A surface Si atom (bonded to 3 O, and to F of the adsorbate; 1.2 Å below the adsorbate-free surface's top heavy atom) beside reacted hexafluorobutadiene (split into C5H3F5 (with CH3 from the slab, with no bond to the surface) and F (on Si)) on amorphous SiO2 with 4.1 Si-CH3 per nm² (coverage 0.69 per nm²) was studied in r2SCAN+rVV10 (remark: one small patch, and a learned potential made the glass; other products may be lower), where its minimum bond distance r_min(Si–O) equals 1.61 Å, its longest Si–O bond length equals 1.63 Å and its Si–F bond length to the adsorbate equals 1.57 Å.